Computed values

the reaction Co(Me-amd)2(g) + 3/2 chd(g) → Co(s) + 13/2 C2H4(g) + 4 HCN(g), Me-amd: N,N'-dimethylacetamidinate, chd: 1,3-cyclohexadiene
functional: RPBE//rev-vdW-DF2
remark: this method missed its lab check, putting depositions too far uphill
electronic energy of reaction: 5.43 eV
free energy change of the reaction at 200 °C, 1 bar of each gas: -1.34 eV
free energy change of the reaction at 300 °C, 1 bar of each gas: -2.59 eV
free energy change of the reaction at 400 °C, 1 bar of each gas: -3.83 eV

SiO₂(101) (α-cristobalite, single SiOH: 4.9 nm⁻²), Zr atom (in a molecule with no bond to the surface; bonded to 4 N) of intact adsorbed Zr(NEtMe)4, areal coverage of 0.61 per square nanometer
functional: PBEsol ΔSCF on r2SCAN+rVV10 geometries
remark: not checked against measurements; at best metastable, as a reacted form is lower; less sure for a transition metal in a compound
core-level Zr 3d5/2 binding-energy shift (relative to Zr bonded to 4 N in gaseous Zr(NEtMe)4): 0.28 eV

borophosphosilicate glass with three B and two P to 14 Si (modelled as Si28B6P4O75), reaction B-O + HBr → B-Br + H-O of one molecule with one B-O bond, at one 1.35 Å bond picked for a low product, with the attacked B bonded to 3 O, and the leaving O to 1 B and 1 Si at an angle of 134° to the bond
functional: r2SCAN+rVV10
remark: the glass is a bond-switching model; the attacked bond doesn't fully break
ZPE correction to the barrier measured from the separated reactants (free gas and empty glass): 0.11 eV
zero-point vibrational energy correction to the reaction energy (isolated molecule and bare glass as reactants): 0.08 eV

amorphous In-Zn oxide (In:Zn = 1:2), O atom (bonded to 3 Zn; 3.33 Å from the defect) at an O vacancy holding one H (charge -1; as H on metal; the missing O was bonded to 3 In and 1 Zn; nearest metals In at 2.2 Å, In at 2.2 Å, Zn at 2.3 Å, In at 2.3 Å and In at 3.1 Å)
functional: r²SCAN
remark: such values missed their lab check; a learned potential made the glass; it may ionize in a larger cell; metals trap two of the electrons, and in HSE06 such forms are almost never as stable as charge +1
¹⁷O quadrupole coupling constant (C_Q): 4.67 MHz
quadrupolar asymmetry parameter η_Q: 0.29

hydroxyl-covered monoclinic ZrO₂(1̄11) with a bridging OH density of 4.5 × 10¹⁴ cm⁻², C atom (bonded to 3 H and N; the lower in binding energy of 2 such) of intact adsorbed 1,3-dimethylimidazol-2-ylidene, areal coverage of 0.75 per square nanometer
functional: PBEsol ΔSCF on r2SCAN+rVV10 geometries
remark: its lab check passed, but had no case like this; a bond of the surface opens
binding energy E_b of the carbon 1s level with respect to the vacuum level of the surface without adsorbates (calibrated to one measured line): 290.85 eV

short-circuited WN(0001)/Zn₀.₆₇Mg₀.₃₃O(0001)/WN(0001) capacitor with a wurtzite film and N-terminated electrodes, film of 8 cation planes, ordered alloy, rarer cation arranged in zigzag chains, WN in the NiAs structure strained in-plane to the film, abrupt interfaces and a single domain, plane 1 at the interface P points away from
functional: r2SCAN+rVV10
remark: not checked against measurements; an electrode reconstructed
average cation charge from Bader analysis in cation layer 7: 1.41 e
average cation charge from Bader analysis in cation layer 8: 1.43 e

SiH₃N(CH₃)₂* → SiH₂N(CH₃)₂* + H* over Si-terminated tetragonal WSi₂(112) in the presence of 4.8 CH₃ per nm², slab cell with a surface area of 1.24 nm²
functional: rev-vdW-DF2
remark: this method missed its lab check on clean surfaces' barriers; the surface itself rearranges; it binds differently on the clean surface
E_TS(covered) − E_TS(clean), both relative to the gas phase: 2.04 eV

alpha-Al2O3 [R-3c], Mo on Al's site, net spin 3 μB at charge 0 and 2 μB at charge -1
functional: r²SCAN
remark: such values missed their lab check
relaxation energy in charge state 0, from the equilibrium geometry of charge state -1: 1.25 eV
Huang–Rhys factor for lattice relaxation after the charge-state change -1 → 0, evaluated in charge state 0: 17
ħω_eff, charge state q = 0, along the 0/-1 configuration coordinate: 62 meV
relaxation energy in charge state -1, from the equilibrium geometry of charge state 0: 1.09 eV
Huang–Rhys factor for lattice relaxation after the charge-state change 0 → -1, evaluated in charge state -1: 16
ħω_eff, charge state q = -1, along the 0/-1 configuration coordinate: 58 meV

amorphous Ga-Zn oxide (Ga:Zn = 1:5), Zn atom (neighbours O at 1.92, 1.94, 1.96 and 2.05 Å; nearest metal Ga at 2.73 Å), defect-free, quenched sample 6
functional: LAK ΔSCF on r2SCAN geometries
remark: not checked against measurements; a learned potential made the glass
Zn 2p core-level shift (CLS) from the mean Zn binding energy in the pristine film: 0.15 eV

C_Si near the SiO₂/4H-SiC polar-face interfaces (model 3), depth 3.2 Å in 4H-SiC from interface 1, Si-face (0001) 4H-SiC/SiO₂, 4-fold C-coordinated site
functional: HSE06
remark: one site in one model; this method missed its lab check
trap energy E_T − E_V for the +1/0 transition, with E_V of 4H-SiC: 0.00 eV
+1/0 defect level measured down from the conduction-band bottom of 4H-SiC: 3.13 eV
ε(+1/0) − E_VBM, a-SiO₂: 2.48 eV
depth of the (+1/0) defect level below the conduction band edge of amorphous SiO₂: 4.99 eV
trap energy E_T − E_V for the 0/-1 transition, with E_V of 4H-SiC: 2.95 eV
0/-1 defect level measured down from the conduction-band bottom of 4H-SiC: 0.19 eV

In-Ga-Zn oxide (amorphous, 1:3:6 metal atomic ratio), O atom (bonded to 1 In, 2 Ga and 1 Zn at 1.90 to 2.24 Å), quenched sample no. 5, free of defects
functional: HSE06 on r2SCAN geometries
remark: such values missed their lab check; a learned potential made the glass
¹⁷O quadrupole coupling constant (C_Q): 2.08 MHz

attack of the HO₂⁻ anion on the Si-N bond of the silicon nitride model cluster Si(NH₂)₂(OH)-N(SiH₃)₂ in aqueous solution, cleaving it with the O-O bond of the anion preserved, associative pathway, 3 additional explicit waters, etchant concentration 1 mol/L
functional: PBE0-D3(BJ)/SMD//B3LYP-D4
remark: this method missed its lab check; the change with temperature is unreliable; ωB97M-V's Si-N barriers are far below those from measured etch rates
log10 k (Eyring, per bond, k in s⁻¹, 80 °C, 1 M etchant): 3.0

O-doped Ge (Fd-3m, 6.8×10²⁰ cm⁻³, 1.56 at.% substitutional O), periodic array of neutral dopants, at the undoped r2SCAN lattice, site symmetry mm2, no spin-orbit coupling, conduction band edge taken at L
functional: HSE06 on r2SCAN geometries
remark: not checked against measurements; another form is close in energy, and other methods may prefer it
energy shift upon doping of the lowest component of the split valence band maximum: -0.275 eV
spectral weight of the lowest sublevel of the split valence band edge: 17 %
shift of the second-lowest VBM sublevel (doped − undoped): -0.163 eV
weight of the second-lowest split VBM level in the spectral function: 29 %
doping-induced shift of the third-lowest split valence band edge level: -0.015 eV
spectral weight of the third-lowest level of the split top of the valence band: 28 %

gaseous NF3, name: nitrogen trifluoride
functional: binary-encounter-Bethe (BEB) theory on G0W0 levels//ωB97X-D3(BJ)
remark: not checked against measurements
total electron impact ionisation cross-section at 15 eV: 0.0428 Å²
total electron impact ionisation cross-section at 20 eV: 0.515 Å²
total electron impact ionisation cross-section at 30 eV: 2.00 Å²
total electron impact ionisation cross-section at 50 eV: 3.83 Å²
total electron impact ionisation cross-section at 70 eV: 4.68 Å²
total electron impact ionisation cross-section at 100 eV: 5.13 Å²

a bilayer of H-MoSeTe (Se-Mo-Te from the bottom) on H-MoSeTe (Te-Mo-Se from the bottom) in AbA BcB stacking, sites lettered from the bottom, anions in capitals
functional: rev-vdW-DF2 with spin-orbit coupling
remark: not checked against measurements
VB1–VB2 splitting at K: 78 meV
ΔV (electrostatic potential averaged over atomic sites, top layer − bottom layer): -73.6 mV

m-HfO₂, pair made of Ta at the Hf position and La at the Hf position (TaHf–LaHf), charge -1, spin 1/2, about C1 symmetry, nucleus: Ta with 7 O at 1.98 to 2.25 Å, part of the defect and with the most spin
functional: DD-PBE0 on HSE06 geometries
remark: transition-metal guests' couplings missed their lab check; the orbital term is left out, and may be large; the isotropic part lacks core polarization
¹⁸¹Ta anisotropic hyperfine parameter b (A∥ = a + 2b): -70.8 MHz

amorphous ZrSiO4, one H2 molecule
functional: r2SCAN+rVV10
remark: not checked against measurements; a learned potential made the glass
median permeation barrier over 5 cells (highest point on the lowest-barrier path through the glass, relative to the free gas): 0.93 eV
E_top − E_gas for permeation, ZPE included (highest point of the easiest path through the glass above the free-gas level, 5-cell median): 1.10 eV
median diffusion barrier over 5 cells (highest point on the lowest-barrier path through the glass, relative to the lowest-energy site): 1.07 eV
zero-point-corrected migration barrier (maximum along the most favorable pathway through the glass, referenced to the deepest site, median of 5 simulation cells): 1.16 eV

first-formed intermediate in the aqueous reaction of H₃PO₄ with the SiO₂ model cluster Si(OH)₂F-OSi(OH)₃ that cleaves the silicon–oxygen bond, 4 further explicit waters, etchant at 1 mol/L, associative path; at this point: adduct
functional: B3LYP-D4/C-PCM
d(Si–O) for the bond to the leaving group: 1.652 Å

amorphous In-Zn oxide (In:Zn = 2:1), O atom (bonded to 3 In and 1 Zn; 3.05 Å from the defect) at an O vacancy holding one H (charge -1; as H on metal; the missing O was bonded to 4 In; nearest metals In at 2.0 Å, In at 2.2 Å, In at 2.3 Å, In at 2.6 Å and Zn at 3.5 Å)
functional: HSE06 on r2SCAN geometries
remark: such values missed their lab check; a learned potential made the glass; it may ionize in a larger cell; metals trap two of the electrons, and in HSE06 such forms are almost never as stable as charge +1; the sign means little, as η is near 1
¹⁷O quadrupole coupling constant (C_Q): 1.77 MHz

S diffusion along the coincidence interface of Cu(111) with O-terminated α-quartz SiO2(0001), matched at 4:1 surface cells, rotated by 0°, SiO2 strained by 2.8% and 2.8%
functional: RPBE
remark: the same calculation in r2SCAN missed its lab check; an idealized interface
energy of S in the substitutional position above its ground-state configuration there: 0.00 eV
energy of the S–vacancy complex on Cu sites above the most stable S configuration there: 0.14 eV
E(S interstitial or interstitialcy) − E(most stable S state there): 0.63 eV

a-InGaO (In:Ga = 1:1), O atom (bonded to 2 In and 1 Ga; to 3 In and 1 Ga without the defect; 2.88 Å from the defect) at an O vacancy holding one H (charge -1; as H on metal; the missing O was bonded to 1 In and 2 Ga; nearest metals Ga at 1.7 Å, In at 2.0 Å, Ga at 3.0 Å, Ga at 3.5 Å and Ga at 3.5 Å)
functional: LAK on r2SCAN geometries
remark: such values missed their lab check; a learned potential made the glass; it may ionize in a larger cell; metals trap two of the electrons, and in HSE06 such forms are almost never as stable as charge +1; includes a lasting rearrangement of the glass
¹⁷O quadrupole coupling constant (C_Q): 2.47 MHz

rearranged form of amorphous Si3N4 with NH2 and NH, one impact of a neutral 35 eV Ar atom, incident along the normal, on a line that passes 1.12 Å from N 4.2 Å below the top and 0.41 Å from Si 5.2 Å below the top, slab at 0 K
functional: r2SCAN molecular dynamics
remark: not checked against measurements; one trajectory, not a mean; a learned potential made the glass
final translational energy E_f of scattered Ar: 3.06 eV
fraction of incident energy retained by the reflected Ar: 8.7 %
polar exit angle θ_f of scattered Ar, measured from the normal: 12 deg
angle through which the reflected Ar projectile is deflected from its original direction: 168 deg

in-plane Ti diffusion in the Σ5 (210)/[001] symmetric tilt GB of BCC W
functional: PBEsol
remark: the same calculation in r2SCAN missed its lab check
vacancy-mediated migration barrier of substitutional Ti on W sites along [12̄0], as an Ti–vacancy pair: 3.68 eV
Ti interstitial(cy) migration barrier along [001]: 0.51 eV

Ta2C [P-3m1], F trapped at a vacancy of Ta, F next to 3 Ta
functional: RPBE on rescaled r2SCAN geometries
remark: not checked against measurements
ZPE-uncorrected E_bind(F_i–vacancy) with attraction taken as positive: 2.91 eV
trapping energy of interstitial fluorine at the vacancy (positive if trapping is favourable, including r2SCAN zero-point energy): 2.94 eV

BaZrO₃ (perovskite, 8 f.u.) with Mg-for-Zr substitution (×1) and O vacancy (×1), lowest-energy configuration found, zero stress, space group Cm, pseudocubic axes with a ≤ b ≤ c
functional: LDA
remark: not checked against measurements; functionals disagree on whether it's polar; includes local shifts around the defects
mean polar displacement Δ_Zr along a: 0.005 Å
mean polar off-centring of zirconium along the b axis: 0.005 Å
mean Zr polar displacement along the c axis: 0.046 Å

In-Ga-Zn oxide (amorphous, 2:3:1 metal atomic ratio), In atom (bonded to 5 O; 3.96 Å from the defect) at an O vacancy (charge 0; the missing O was bonded to 1 In and 2 Ga; nearest metals Ga at 1.6 Å, Ga at 1.6 Å, In at 2.3 Å, Ga at 3.5 Å and Ga at 3.8 Å)
functional: r²SCAN
remark: such values missed their lab check, which had only other elements; a learned potential made the glass
¹¹⁵In quadrupolar coupling constant C_Q: -306 MHz
quadrupolar asymmetry parameter η_Q: 0.52

Al1 N1 Ti2 [P6₃/mmc], Ir at an interstitial site (Irᵢ)
functional: r²SCAN
atomic magnetic moment of iridium: 0 Bohr magnetons
relaxation volume ΔV_rel: 12.4 Å^3
shortest Ir-Al interatomic distance: 2.28 Å
shortest Ir-Ti interatomic distance: 2.58 Å

S vacancy in the near-interface region of amorphous Al₂O₃ on a single MoS₂ layer, 1.5 Å into the 2D MoS₂ monolayer from interface 1, 3 Mo nearest neighbours
functional: TASK
remark: one site in one model; shallow levels aren't counted; a broken-symmetry spin state
stable charge state with the Fermi level at the VBM of monolayer MoS₂: 0.00 e
stable charge state with the Fermi level at the conduction band minimum of monolayer MoS₂: -1 e

bare GaN(10-10), ordered monolayer of the amine C18H39N (R-NH2 → RNH2*, R = octadecyl), 2.43 molecules per nm², 2 per cell
functional: rev-vdW-DF2
remark: not checked against measurements; protons moved, so the layer isn't quite the equation's product
monolayer formation energy per molecule from the uncoated substrate and the vapor (negative values favorable): -3.38 eV
area-normalized reaction energy with respect to the uncoated substrate and the vapor (negative values favorable): -8.2 eV/nm²

Ta-site P in amorphous TaC, avg. over sites
functional: r²SCAN
remark: not checked against measurements; a learned potential made the glass; some hops don't start from their lowest state; sites were chosen for an easy hop of the host's atom
migration barrier into a neighboring Ta vacancy: 0.61 eV

diamond cubic Si [Fd3̄m], pair made of C at an interstitial site and a substitutional Au impurity (Cᵢ–Au_Si), net magnetization 2 μB (q = +1), 1 μB (q = 0)
functional: HSE06
remark: the same atoms are lower as another defect; the spin is unsure; such barriers missed their lab check, and real ones can be far lower
Marcus barrier for electron capture in charge state +1: 1.84 eV
E_b (Marcus), hole capture, q = 0: 0.00 eV

[TiCl(OH)₄(H₂O)]²⁻ anion in water, octahedral, S = 1/2
functional: B3LYP-D4/C-PCM with 12 explicit outer waters
average Ti–Cl bond length: 2.822 Å
average Ti–OH bond length: 1.990 Å
average titanium–water bond length: 2.439 Å
n_HB donated to outer-shell waters: 5
n_HB accepted from outer-shell waters: 11